Relaxed structures from a DFT study of interstitial Ga near the interface of amorphous Al2O3 on amorphous InGa3Zn2O8

They can include metastable forms and reference structures, such as a clean host or a free molecule. Learned potentials proposed many of the starting structures, and made any amorphous part.

A periodic cell (Al52Ga31In10O158Zn20, net moment 1 μB), relaxed in r2SCAN:
271
Lattice="11 0 0 0 11 0 0 0 25.3497" pbc="T T T"
O 7.833 9.396 0.14
Ga 8.284 3.938 0.214
O 0.258 9.915 0.22
In 2.474 3.916 0.433
O 5.53 7.18 0.534
Zn 7.498 0.338 0.67
Zn 3.582 0.685 0.706
Ga 5.499 5.241 0.946
Ga 3.456 7.371 0.937
Ga 9.55 9.122 0.861
O 8.916 5.516 1.003
O 3.648 5.491 1.093
O 1.522 7.747 1.116
O 5.789 3.224 1.173
In 10.975 6.219 1.23
O 8.976 2.851 1.531
O 0.349 0.993 1.724
O 2.982 2.3 1.663
Zn 10.907 2.868 1.667
O 3.281 10.086 1.709
Zn 1.426 9.689 1.847
O 8.947 10.58 2.061
O 6.23 0.37 2.175
O 0.803 4.457 2.233
O 9.818 7.822 2.241
Ga 5.995 2.123 2.606
Zn 8.236 6.42 2.63
O 3.948 7.805 2.738
O 5.976 5.546 2.764
O 7.204 8.025 2.975
Ga 10.246 0.392 3.106
Zn 8.738 3.668 3.233
Ga 2.788 2.015 3.444
Ga 5.611 7.305 3.408
Ga 3.859 9.861 3.43
O 0.341 9.838 3.514
In 7.279 10.026 3.451
O 0.874 6.729 3.724
O 7.264 2.526 3.873
O 4.604 2.573 3.853
Zn 4.758 4.623 3.922
Ga 10.634 8.085 3.892
Ga 1.203 4.826 4.002
O 2.896 0.352 4.147
O 9.97 1.924 4.165
O 8.725 5.3 4.167
Zn 2.721 7.133 4.21
O 5.417 9.692 4.395
O 1.691 2.952 4.548
O 3.036 5.234 4.584
O 8.678 10.729 4.897
O 2.949 8.868 4.981
Zn 1.547 10.26 5.003
Ga 8.27 1.566 5.119
O 5.218 7.156 5.231
Ga 5.383 2.456 5.571
O 5.846 4.253 5.642
O 10.113 8.15 5.616
O 0.452 4.763 5.745
Zn 10.766 2.88 5.758
O 6.597 1.153 6.02
Ga 4.587 8.799 5.962
In 7.843 5.008 6.057
O 8.748 2.919 6.388
In 2.396 4.035 6.461
Zn 10.793 6.45 6.549
Zn 4.869 5.828 6.565
O 3.897 2.35 6.746
In 9.131 9.664 6.726
O 0.93 10.502 6.754
O 4.455 10.448 6.965
Zn 2.264 0.872 7.145
O 7.106 9.243 7.235
O 1.056 2.484 7.334
O 9.165 5.882 7.338
Ga 6.243 10.855 7.317
O 1.393 7.176 7.391
O 3.53 5.148 7.748
Ga 0.981 8.902 7.723
O 6.418 5.861 7.774
O 4.323 8.032 7.772
O 9.03 0.359 8.145
In 8.097 2.284 8.333
O 10.231 8.901 8.4
Ga 4.489 2.015 8.499
O 6.167 1.229 8.637
Zn 2.886 6.785 8.649
Ga 3.926 9.768 8.698
In 6.27 7.838 8.771
O 3.218 0.768 8.918
O 2.161 9.36 9.04
Ga 0.476 2.768 9.052
Zn 8.938 5.301 9.109
Ga 5.731 4.852 9.222
O 9.775 3.347 9.293
O 7.372 3.994 9.547
O 4.613 3.372 9.714
O 5.522 9.723 9.653
Ga 9.559 0.095 9.924
O 1.647 3.94 9.924
O 7.929 7.33 9.929
Ga 9.65 7.988 9.87
O 5.02 6.36 10.007
O 0.24 1.124 10.125
Zn 1.863 10.984 10.153
O 10.291 6.314 10.253
Zn 6.239 0.311 10.584
O 8.147 1.134 10.626
O 2.416 7.001 10.769
Ga 3.178 3.395 10.872
O 9.835 9.538 10.978
In 8.726 3.095 11.233
In 0.902 5.498 11.184
O 2.865 10.011 11.449
O 2.443 1.878 11.647
Zn 7.725 6.521 11.722
Ga 4.28 6.574 11.706
Ga 0.608 1.897 11.952
O 3.541 4.786 12.049
Ga 2.206 8.46 12.018
O 5.184 1.087 12.071
O 10.744 3.525 12.075
O 8.15 4.741 12.29
O 5.968 7.063 12.428
Zn 3.427 0.39 12.651
Ga 9.855 9.16 12.825
O 10.448 0.765 12.883
O 8.447 7.963 13.002
O 0.567 8.267 12.97
O 3.476 7.627 13.115
O 0.754 5.545 13.293
Ga 6.116 1.815 13.424
O 7.97 2.088 13.567
Ga 6.682 8.329 13.57
Zn 4.266 4.305 13.703
O 6.027 3.638 13.783
Al 0.13 3.998 13.883
Al 7.816 4.108 13.887
O 6.512 10.116 13.857
O 1.969 10.746 13.907
O 1.187 2.517 14.034
Al 0.769 7.012 14.239
Ga 0.527 0.755 14.411
Ga 8.952 0.826 14.54
O 9.728 10.032 14.506
O 9.519 3.983 14.649
O 7.508 5.587 14.888
Al 3.841 7.598 14.925
O 4.252 5.773 15.055
O 5.398 1.355 15.156
O 5.886 7.64 15.199
O 2.134 6.9 15.314
O 10.394 7.207 15.301
O 3.727 9.292 15.391
Al 6.219 10.788 15.424
O 3.383 3.482 15.453
Al 2.354 10.304 15.585
O 10.312 1.642 15.714
O 0.949 4.308 15.704
Al 5.91 5.844 15.719
Al 1.794 2.694 15.783
Al 2.599 5.23 15.818
Al 8.841 6.434 15.763
Al 10.049 8.921 15.92
O 7.843 0.305 15.966
O 2.249 1.026 16.081
O 0.724 9.622 16.141
Al 4.84 2.726 16.199
O 8.419 8.166 16.193
Al 9.712 3.418 16.371
O 5.812 4.165 16.563
O 5.824 9.743 16.748
Al 6.766 8.216 16.817
O 8.059 2.808 16.948
O 9.035 5.109 16.966
O 4.141 7.513 17.183
O 6.788 6.365 17.258
Al 7.351 4.406 17.404
Al 4.263 9.236 17.357
Al 7.948 1.146 17.522
O 2.846 10.219 17.526
O 2.639 5.239 17.582
O 4.342 1.953 17.682
O 1.621 2.628 17.752
Al 1.124 9.584 17.904
Al 2.696 1.07 17.955
O 10.357 3.399 18.116
Al 2.891 6.872 18.194
O 1.483 7.911 18.29
O 10.3 9.087 18.254
O 6.564 0.591 18.419
O 9.425 0.794 18.44
Al 1.3 4.326 18.381
O 0.96 0.255 18.576
Al 10.964 1.791 18.554
O 0.201 5.688 18.555
O 7.017 8.5 18.57
Al 9.548 5.005 18.934
Al 7.346 6.784 19.002
Al 10.815 7.389 19
O 7.594 4.699 19.127
O 9.086 6.793 19.122
Al 5.172 1.501 19.239
O 4.657 9.305 19.328
Al 9.524 10.27 19.383
Al 6.441 9.958 19.535
O 3.384 0.9 19.668
O 3.515 6.734 19.815
O 1.957 4.262 20.099
O 6.015 6.368 20.093
O 0.527 1.935 20.243
O 6.036 2.794 20.18
O 8.053 10.259 20.275
Al 1.073 0.187 20.483
Al 6.199 4.599 20.529
Al 4.935 7.769 20.517
O 2.12 9.727 20.502
O 5.614 0.331 20.618
O 9.911 4.65 20.653
O 0.249 7.436 20.709
Al 3.838 10.404 20.683
O 10.528 10.361 20.784
Al 3.028 5.467 20.905
O 6.301 8.77 21.204
Al 1.38 3.031 21.262
O 4.441 4.516 21.368
Al 6.651 1.644 21.546
Al 1.769 8.173 21.514
Al 0.146 5.786 21.588
O 3.694 8.363 21.758
O 8.322 2.35 21.915
Al 7.653 9.643 21.894
O 7.246 4.864 22.003
O 1.914 6.295 21.981
Al 8.911 4.206 22.068
O 2.747 2.436 22.244
O 1.081 0.435 22.263
O 0.544 4.03 22.405
O 3.928 10.925 22.496
Al 10.67 10.229 22.597
O 7.05 0.131 22.745
Al 4.202 3.338 22.661
O 9.137 9.07 22.689
O 5.672 2.398 22.845
O 9.809 5.969 22.772
O 0.876 8.87 22.991
Al 2.537 0.834 23.065
O 5.057 6.471 23.114
Al 6.59 5.788 23.376
Al 4.256 7.964 23.385
Al 8.735 1.741 23.544
Al 9.295 7.466 23.512
Al 5.407 10.856 23.511
O 10.035 0.557 23.866
O 9.315 3.593 23.863
O 7.597 7.148 23.926
O 5.487 9.149 23.985
Al 0.078 3.99 24.069
O 4.078 3.491 24.408
O 2.949 8.052 24.548
O 2.147 0.558 24.712
Al 1.113 8.408 24.735
O 7.542 1.958 24.842
Al 5.727 2.597 24.761
O 6.642 4.618 24.755
O 5.154 0.861 24.925
O 10.328 7.722 24.922
O 0.57 2.616 25.049
O 0.932 5.211 24.96
Al 6.63 8.225 24.997
Al 0.445 0.768 25.234

A periodic cell (Al52Ga31In10O158Zn20, charge +2, net moment 1 μB), relaxed in r2SCAN:
271
Lattice="11 0 0 0 11 0 0 0 25.3497" pbc="T T T"
Ga 8.333 3.854 0.213
O 7.831 9.349 0.19
O 0.284 9.87 0.289
In 2.524 3.873 0.357
Zn 7.396 0.251 0.618
Zn 3.615 0.654 0.641
O 5.599 7.174 0.755
Ga 9.556 9.07 0.898
Ga 5.544 5.205 0.95
Ga 3.399 7.284 1.001
O 8.867 5.45 1.142
O 5.827 3.187 1.202
O 3.677 5.422 1.151
In 10.906 6.156 1.203
O 1.482 7.668 1.209
O 3.019 2.29 1.619
O 8.988 2.834 1.632
O 0.373 0.975 1.715
Zn 10.945 2.857 1.684
O 3.281 10.155 1.782
Zn 1.462 9.621 1.893
O 8.975 10.477 2.122
O 6.313 0.392 2.217
O 9.863 7.768 2.321
O 0.62 4.51 2.427
Ga 6.178 2.145 2.633
Zn 8.255 6.462 2.715
O 6.008 5.504 2.793
O 3.88 7.813 2.768
Ga 10.316 0.28 3.05
O 7.222 8.043 3.075
Zn 8.722 3.819 3.219
Ga 5.593 7.3 3.241
Ga 2.966 2.014 3.385
Ga 3.832 9.93 3.495
In 7.303 10.042 3.501
O 0.411 9.791 3.623
O 4.744 2.554 3.858
Zn 4.765 4.609 3.919
O 7.393 2.526 3.988
Ga 10.661 8.073 3.96
Ga 1.23 4.859 4.127
O 0.933 6.751 4.129
O 2.795 0.407 4.186
O 10.122 1.728 4.214
O 8.772 5.356 4.292
Zn 2.829 7.172 4.365
O 5.417 9.869 4.412
O 1.889 3.021 4.474
O 3.102 5.24 4.716
O 8.665 10.709 4.971
O 5.178 7.274 5.113
O 2.991 8.96 5.062
Ga 8.446 1.576 5.227
Zn 1.6 10.298 5.213
Zn 0.577 1.947 5.354
Ga 5.59 2.501 5.566
O 5.944 4.323 5.61
O 9.963 8.025 5.649
O 0.593 4.708 5.984
Ga 4.692 8.914 5.961
In 7.845 5.118 6.144
O 6.787 1.26 6.195
Zn 4.925 5.949 6.413
O 8.879 2.935 6.531
In 2.579 3.941 6.548
Zn 10.923 6.527 6.494
O 4.118 2.473 6.714
In 9.188 9.638 6.737
O 0.618 10.345 6.834
O 4.619 10.507 7.006
O 0.964 2.463 7.177
O 7.152 9.194 7.242
Ga 10.448 3.752 7.28
O 9.499 5.435 7.441
Ga 6.404 10.863 7.399
O 6.499 6.057 7.619
O 1.399 7.15 7.591
O 3.799 5.144 7.76
O 4.304 8.088 7.753
Zn 1.334 0.744 8.036
Ga 0.932 8.838 7.979
O 8.874 0.297 8.113
Ga 4.466 1.934 8.426
In 8.068 2.244 8.545
O 10.15 8.933 8.584
O 6.149 1.2 8.733
Zn 3.027 6.768 8.693
Ga 3.926 9.822 8.654
In 6.25 7.869 8.794
O 3.16 0.773 8.901
Ga 5.547 4.851 8.94
O 9.995 3.285 9.104
O 2.148 9.497 9.144
O 7.248 4.056 9.163
Zn 8.802 5.275 9.319
O 5.538 9.726 9.647
O 4.586 3.302 9.666
O 0.293 0.824 9.831
O 1.705 4.072 9.823
Ga 9.616 10.942 9.813
O 4.953 6.33 9.918
O 7.875 7.186 9.941
Ga 9.544 7.957 10.025
Ga 0.452 2.719 10.197
O 10.237 6.304 10.315
Zn 2.24 0.088 10.541
O 8.248 1.118 10.543
Zn 6.223 0.326 10.575
O 2.42 7.001 10.745
Ga 3.172 3.407 10.811
O 9.687 9.519 11.078
In 0.919 5.554 11.161
O 2.101 1.928 11.348
O 3.273 9.802 11.493
Ga 4.275 6.481 11.679
O 10.85 3.55 11.83
Zn 7.691 6.315 11.766
In 8.979 2.55 11.867
O 3.513 4.727 12.046
Ga 2.239 8.42 12.023
O 5.234 1.048 12.077
O 8.117 4.48 12.164
O 5.952 6.973 12.356
O 10.265 1.079 12.898
Ga 1.111 1.337 12.883
Ga 9.789 9.1 12.908
O 8.37 7.894 12.987
O 0.577 8.296 12.951
Zn 4.257 10.502 12.983
O 3.468 7.52 13.105
O 0.645 5.603 13.238
Ga 6.062 1.932 13.412
O 2.012 10.9 13.496
Ga 6.607 8.22 13.555
O 7.919 2.093 13.675
O 5.929 3.729 13.704
Al 0.111 4.034 13.793
Zn 4.066 4.227 13.78
O 6.141 10.026 13.777
Al 7.752 4.13 13.865
O 1.31 2.754 13.962
Al 0.68 7.03 14.244
O 9.492 3.988 14.527
O 9.67 10.013 14.492
Ga 9.416 0.927 14.646
O 7.456 5.637 14.802
Al 3.712 7.51 14.928
O 5.416 1.384 15.117
O 4.168 5.72 15.082
O 5.76 7.618 15.143
O 3.449 9.358 15.114
Al 2.028 10.462 15.183
O 2.037 6.819 15.288
O 10.303 7.275 15.277
Al 6.366 10.879 15.341
O 3.243 3.449 15.493
Al 5.846 5.8 15.676
Al 8.751 6.507 15.728
Al 1.467 2.527 15.781
O 0.774 4.295 15.774
O 7.983 0.374 15.884
O 10.535 1.907 15.884
Al 2.476 5.14 15.858
O 2.287 0.977 16.02
Al 9.974 8.975 15.992
O 0.704 9.626 16.04
O 8.284 8.222 16.115
Al 4.746 2.734 16.18
Al 9.832 3.581 16.359
O 5.817 4.131 16.501
O 5.76 9.802 16.564
Al 6.638 8.226 16.775
Al 4.1 9.367 16.811
O 8.127 2.87 16.925
O 9.012 5.184 16.901
O 4.009 7.644 16.991
O 6.709 6.382 17.205
Al 7.353 4.412 17.372
Al 7.988 1.214 17.469
O 2.59 5.289 17.6
O 2.906 10.225 17.633
O 4.337 1.966 17.669
O 1.586 2.594 17.744
Al 1.171 9.627 17.783
Al 2.714 1.054 17.912
O 10.236 9.123 18.08
O 10.369 3.485 18.182
Al 2.877 6.955 18.158
O 6.571 0.624 18.331
O 1.442 7.965 18.255
O 9.411 0.823 18.445
Al 1.252 4.33 18.391
Al 10.966 1.817 18.516
O 6.918 8.539 18.499
O 0.944 0.232 18.562
O 0.186 5.731 18.599
Al 9.53 5.054 18.968
Al 7.315 6.832 18.958
Al 10.808 7.434 18.976
O 7.587 4.771 19.088
O 9.061 6.863 19.088
Al 5.18 1.561 19.214
Al 9.519 10.266 19.327
Al 6.431 10.061 19.417
O 4.755 9.35 19.596
O 3.434 0.945 19.669
O 3.525 6.779 19.766
O 6.032 2.897 20.131
O 1.966 4.238 20.084
O 6.024 6.432 20.106
O 0.532 1.913 20.229
O 8.035 10.127 20.221
Al 1.056 0.164 20.459
Al 6.211 4.685 20.528
O 5.752 0.447 20.62
Al 4.961 7.835 20.609
O 2.162 9.741 20.578
O 9.864 4.691 20.684
O 0.245 7.49 20.693
O 10.515 10.322 20.75
Al 3.841 10.471 20.662
Al 3.019 5.49 20.841
Al 1.379 3.016 21.251
O 4.447 4.591 21.398
Al 6.654 1.787 21.473
Al 1.791 8.15 21.53
O 6.31 8.639 21.541
Al 0.118 5.815 21.554
O 1.874 6.251 21.938
O 3.659 8.194 21.872
Al 7.693 9.579 21.875
O 8.332 2.333 21.956
O 7.255 4.864 22.024
Al 8.935 4.191 22.14
O 2.762 2.431 22.248
O 1.072 0.413 22.256
O 0.504 3.979 22.401
O 3.983 10.914 22.478
Al 4.215 3.357 22.646
Al 10.699 10.172 22.574
O 9.172 9.044 22.701
O 7.189 0.101 22.837
O 5.701 2.419 22.837
O 9.851 6.008 22.787
Al 2.551 0.805 23.028
O 0.891 8.831 23.037
Al 6.625 5.751 23.429
Al 8.541 1.37 23.459
O 5.057 6.391 23.452
Al 9.296 7.461 23.532
Al 4.25 7.904 23.48
Al 5.455 10.787 23.495
O 10.03 0.461 23.875
O 9.312 3.722 23.935
O 7.626 7.099 24.019
Al 0.072 3.95 24.068
O 5.434 9.127 24.127
O 4.116 3.453 24.409
O 2.162 0.527 24.687
O 2.933 8.004 24.654
Al 5.774 2.589 24.755
O 6.673 4.556 24.797
Al 1.107 8.375 24.778
O 5.232 0.824 24.917
O 7.59 1.918 24.866
O 0.949 5.146 25.014
O 10.309 7.692 24.982
Al 6.616 8.167 25.049
O 0.58 2.587 25.077
Al 0.452 0.729 25.215

A periodic cell (Al52Ga31In10O158Zn20, charge +1), relaxed in r2SCAN:
271
Lattice="11 0 0 0 11 0 0 0 25.3497" pbc="T T T"
O 7.831 9.38 0.188
Ga 8.304 3.937 0.254
O 0.259 9.927 0.268
In 2.501 3.933 0.404
Zn 7.474 0.315 0.632
O 5.571 7.209 0.64
Zn 3.579 0.7 0.694
Ga 9.556 9.123 0.897
Ga 5.519 5.266 0.951
Ga 3.439 7.382 0.978
O 3.663 5.501 1.119
O 8.907 5.524 1.072
O 5.797 3.232 1.195
In 10.954 6.234 1.204
O 1.509 7.753 1.156
O 8.987 2.874 1.599
O 2.979 2.33 1.658
Zn 10.933 2.905 1.694
O 3.268 10.109 1.711
O 0.33 1.021 1.761
Zn 1.416 9.718 1.891
O 8.949 10.581 2.088
O 6.24 0.4 2.151
O 0.749 4.532 2.288
O 9.838 7.82 2.291
Ga 6.017 2.136 2.621
Zn 8.256 6.423 2.715
O 5.986 5.565 2.785
O 3.922 7.846 2.768
Ga 10.228 0.412 3.141
O 7.232 8.028 3.09
Zn 8.714 3.67 3.296
Ga 2.8 2.066 3.442
Ga 5.597 7.332 3.38
Ga 3.825 9.895 3.44
In 7.255 10.054 3.417
O 0.338 9.872 3.569
O 7.252 2.5 3.94
O 4.624 2.586 3.861
Zn 4.763 4.618 3.9
O 0.944 6.804 3.875
Ga 10.672 8.12 3.927
Ga 1.246 4.893 4.025
O 2.839 0.392 4.093
O 9.948 1.922 4.24
O 8.707 5.281 4.261
Zn 2.796 7.207 4.356
O 5.403 9.819 4.367
O 1.703 3.008 4.527
O 3.08 5.264 4.612
O 8.632 10.749 4.861
O 2.956 8.99 5.056
Zn 1.574 10.402 5.088
Ga 8.256 1.574 5.229
O 5.123 7.286 5.194
Ga 5.442 2.487 5.578
O 5.877 4.307 5.623
O 9.984 8.062 5.608
Zn 10.722 2.935 5.769
O 0.465 4.763 5.753
Ga 4.666 8.978 5.994
O 6.622 1.21 6.151
In 7.807 5.033 6.159
Zn 4.774 5.898 6.431
O 8.755 2.923 6.508
In 2.398 3.969 6.475
Zn 10.712 6.376 6.516
In 8.987 9.601 6.605
O 0.44 10.428 6.593
O 3.978 2.524 6.717
O 4.54 10.588 7.008
O 6.954 9.187 7.055
O 0.965 2.522 7.347
O 9.164 5.822 7.456
O 1.199 7.184 7.466
Ga 6.339 10.902 7.535
O 6.333 6.06 7.62
Ga 0.735 8.884 7.64
Zn 1.518 0.65 7.703
O 3.467 5.274 7.662
O 4.193 8.169 7.812
O 8.539 0.247 8.027
Ga 4.378 2.053 8.44
In 8.026 2.325 8.492
O 10.026 9.063 8.484
Zn 2.792 6.852 8.621
O 6.079 1.388 8.742
In 6.193 7.93 8.709
O 1.984 9.685 8.692
Ga 3.856 9.913 8.666
O 3.112 0.879 8.983
Ga 5.649 5.004 9.021
Ga 0.374 2.794 9.092
O 7.237 4.114 9.237
Zn 8.876 5.178 9.216
O 0.144 0.899 9.458
O 4.543 3.555 9.513
O 5.6 9.906 9.472
O 9.691 3.283 9.553
Ga 9.533 10.922 9.644
O 1.545 4.116 9.712
O 4.977 6.5 9.938
Ga 9.471 8.026 9.917
O 7.752 7.488 9.992
Zn 1.736 10.891 10.238
O 9.964 6.332 10.442
O 8.227 1.049 10.526
Zn 6.272 0.396 10.565
O 2.06 6.958 10.566
Ga 3.237 3.909 10.693
O 9.85 9.548 11.002
O 3.067 9.687 11.11
In 0.669 5.492 11.151
In 9.194 2.546 11.683
Zn 8.013 6.328 11.734
O 1.827 1.007 11.764
Ga 4.677 6.677 11.759
Ga 2.251 8.264 11.885
O 3.861 5.054 11.995
O 5.22 0.961 12.105
O 0.073 3.508 12.065
Ga 1.878 2.773 12.156
O 8.321 4.439 12.168
O 6.294 6.968 12.468
Zn 3.633 10.924 12.492
Ga 9.906 9.116 12.849
O 10.121 0.871 12.908
O 0.649 8.245 12.924
O 3.655 7.683 12.998
O 8.634 7.817 13.038
Ga 0.851 0.623 13.299
O 0.727 5.562 13.268
Ga 6.157 1.767 13.444
O 8.007 2.055 13.632
Ga 6.897 8.254 13.642
O 6.038 3.599 13.658
Zn 4.266 4.259 13.661
Al 7.837 4.039 13.821
O 2.142 10.494 13.797
O 1.266 2.419 13.948
Al 0.162 4.004 13.923
O 6.635 10.036 13.857
Al 0.791 7.013 14.235
O 9.829 9.958 14.511
O 9.537 3.943 14.615
Ga 9.299 0.863 14.666
O 7.548 5.546 14.809
Al 3.893 7.548 14.873
O 4.302 5.722 15.006
O 5.504 1.307 15.161
O 2.204 6.82 15.215
O 5.921 7.59 15.169
O 10.445 7.166 15.329
O 3.351 3.406 15.368
O 3.712 9.225 15.396
Al 6.41 10.773 15.415
Al 2.324 10.274 15.548
O 0.96 4.24 15.617
Al 5.951 5.784 15.673
Al 8.872 6.397 15.723
Al 1.565 2.484 15.784
Al 2.631 5.12 15.77
O 10.542 1.851 15.889
O 8.028 0.312 15.969
O 2.383 0.963 16.047
Al 10.099 8.883 15.956
O 8.426 8.126 16.14
O 0.786 9.531 16.148
Al 4.813 2.68 16.153
Al 9.748 3.44 16.403
O 5.847 4.106 16.491
O 5.886 9.716 16.69
Al 6.78 8.161 16.808
O 9.057 5.098 16.946
O 8.101 2.803 16.985
O 6.81 6.31 17.229
O 4.197 7.474 17.175
Al 4.285 9.209 17.226
Al 7.357 4.382 17.399
Al 7.997 1.145 17.542
O 2.628 5.203 17.535
O 2.896 10.179 17.553
O 4.383 1.955 17.674
O 1.627 2.574 17.727
Al 2.756 1.034 17.914
Al 1.183 9.55 17.896
O 10.404 3.427 18.168
Al 2.921 6.834 18.162
O 10.316 9.06 18.214
O 1.518 7.881 18.306
O 6.594 0.565 18.397
Al 1.307 4.287 18.384
O 9.458 0.782 18.462
Al 0.003 1.768 18.502
O 0.988 0.211 18.569
O 0.236 5.679 18.584
O 7.024 8.458 18.555
Al 9.579 4.996 18.948
Al 7.366 6.747 18.997
Al 10.844 7.376 19.003
O 7.608 4.699 19.125
O 9.109 6.781 19.114
Al 5.21 1.499 19.223
O 4.693 9.294 19.357
Al 9.557 10.243 19.369
Al 6.463 9.933 19.518
O 3.427 0.901 19.649
O 3.539 6.697 19.788
O 1.988 4.222 20.093
O 6.037 6.362 20.108
O 0.556 1.909 20.217
O 6.06 2.795 20.189
O 8.079 10.214 20.259
Al 1.089 0.167 20.467
Al 6.216 4.599 20.541
Al 4.943 7.769 20.496
O 2.164 9.723 20.54
O 5.658 0.336 20.617
O 9.911 4.667 20.679
O 0.256 7.443 20.724
Al 3.873 10.425 20.65
O 10.555 10.322 20.779
Al 3.038 5.449 20.888
O 6.314 8.749 21.237
Al 1.393 2.999 21.256
O 4.463 4.53 21.393
Al 1.792 8.157 21.524
Al 6.666 1.645 21.552
Al 0.152 5.784 21.589
O 3.702 8.263 21.785
O 8.341 2.349 21.941
Al 7.671 9.634 21.886
O 7.264 4.859 22.026
O 1.914 6.259 21.972
Al 8.926 4.192 22.086
O 1.08 0.435 22.26
O 2.767 2.424 22.255
O 0.539 3.986 22.407
O 3.944 10.902 22.49
Al 10.69 10.22 22.592
Al 4.219 3.335 22.665
O 9.153 9.075 22.71
O 7.072 0.123 22.761
O 9.851 5.962 22.819
O 5.695 2.401 22.862
O 0.892 8.863 23.019
Al 2.545 0.812 23.055
O 5.063 6.425 23.29
Al 6.62 5.774 23.404
Al 4.26 7.932 23.415
Al 9.316 7.471 23.522
Al 5.418 10.834 23.506
Al 8.745 1.733 23.564
O 10.052 0.561 23.897
O 9.32 3.595 23.908
O 7.623 7.14 23.953
O 5.488 9.133 24.011
Al 0.086 3.991 24.07
O 4.1 3.487 24.42
O 2.958 8.056 24.595
O 2.142 0.564 24.711
Al 5.742 2.591 24.772
O 6.678 4.62 24.8
Al 1.125 8.429 24.765
O 5.17 0.849 24.928
O 7.56 1.959 24.874
O 0.944 5.21 24.972
O 10.325 7.737 24.956
Al 6.635 8.209 25.008
O 0.582 2.637 25.09
Al 0.445 0.783 25.254
